Crystal & Space group & Functional & Resistivity times mean free path along worst axis [×10⁻¹⁶ Ω m²] \\
\hline
La2PtGa2 & C2/m, monoclinic & r²SCAN & 43.4 \\